r²SCAN gives BaVCoP2 (I-4m2) (under 1.5 GPa pressure) an a-axis lattice constant of 3.840 angstrom, a unit-cell parameter c of 12.84 angstrom, a theoretical density of 5.423 g/cc, an average distance from each atom to its closest neighbor of 2.510 angstrom, a shortest center-to-vertex distance in the Ba coordination polyhedron of 3.335 angstrom and a maximum first-shell bond length around barium of 3.840 angstrom.